DFT results

Ag₂AuSb₄ [C2/m], (001) biaxial strain, ε = +0.5%
functional: r2SCAN+SOC
density of states within about 0.2 eV of the Fermi level: 0.481 states/eV per atom

In₃BN₃Sb [P3m1]
functional: HSE06
density of states within about 0.2 eV of the Fermi level: 0.111 states/eV per atom

MnFe₃PtNi₃ [P-4m2]
functional: TASK
density of states within about 0.2 eV of the Fermi level: 0.648 states/eV per atom
spin polarisation near the Fermi level: 31.65 %
largest spin moment on one atom: 3.710 μB

V₅Al [C2/m], cell parameters taken from Cr₅Al
functional: r2SCAN
density of states within about 0.2 eV of the Fermi level: 1.229 states/eV per atom

Mg₃Pt₄Ga [P4/mmm]
functional: r2SCAN
density of states within about 0.2 eV of the Fermi level: 0.253 states/eV per atom
shear modulus (Hill average): 56.38 GPa
Young's modulus (Hill average): 149.9 GPa
elastic constant C11: 212.5 GPa
elastic constant C12: 101.6 GPa
elastic constant C13: 127.8 GPa

Pt₃SSe₅ [Cm]
functional: r2SCAN+rVV10
density of states within about 0.2 eV of the Fermi level: 0.063 states/eV per atom

W₂ZnC [R-3m]
functional: r2SCAN
density of states within about 0.2 eV of the Fermi level: 0.449 states/eV per atom
mean Fermi velocity: 3.920 10⁵ m/s
shear modulus (Hill average): 83.14 GPa
Young's modulus (Hill average): 222.3 GPa
elastic constant C11: 374.6 GPa
elastic constant C12: 138.7 GPa

Ni₃In [P6₃/mmc], P = 8 GPa
functional: HSE12s
density of states within about 0.2 eV of the Fermi level: 0.318 states/eV per atom
spin polarisation near the Fermi level: -38.73 %
largest spin moment on one atom: 0.812 μB

Sc₄PbTe₃ [Pm-3m]
functional: HSE06
density of states within about 0.2 eV of the Fermi level: 0.315 states/eV per atom

FePtAuCu [I-4m2]
functional: PBEsol
density of states within about 0.2 eV of the Fermi level: 0.801 states/eV per atom
mean Fermi velocity: 2.743 10⁵ m/s
spin polarisation near the Fermi level: -70.69 %
largest spin moment on one atom: 3.067 μB
orbital moment of the most magnetic element: 0.057 μB

VCr₂Mn₃ [P4/mmm], [001]–[110] shear strain: +2.25%
functional: r2SCAN
density of states within about 0.2 eV of the Fermi level: 1.219 states/eV per atom
energy relative to the unstrained cell: 2.142 meV/atom
shear stress: 2.643 GPa

Ti₄N₃ [I4/mmm], P = 5 GPa
functional: r2SCAN
density of states within about 0.2 eV of the Fermi level: 0.519 states/eV per atom

YAgO₃ [R-3c]
functional: r2SCAN
density of states within about 0.2 eV of the Fermi level: 0.183 states/eV per atom

Co₃NiCu₂ [P4mm], (001) biaxial strain, ε = +1%
functional: LDA
density of states within about 0.2 eV of the Fermi level: 1.014 states/eV per atom
spin polarisation near the Fermi level: -64.17 %
largest spin moment on one atom: 1.535 μB

wolfram [Fm-3m]
functional: PBEsol
density of states within about 0.2 eV of the Fermi level: 1.265 states/eV per atom
mean Fermi velocity: 4.851 10⁵ m/s

Co3PdNi4 [Pmm2]
functional: HSE06
density of states within about 0.2 eV of the Fermi level: 0.336 states/eV per atom
spin polarisation near the Fermi level: -33.10 %
largest spin moment on one atom: 2.158 μB